Calculated properties

* As4BaPdTi2 [Cmcm]: r2SCAN meta-GGA net magnetic moment μ 0.00 Bohr magnetons per atom
* CoMoNiS4 [P3m1]: r²SCAN+rVV10 (remark: the magnetic order is undecided) net magnetic moment μ 0.02 Bohr magnetons per atom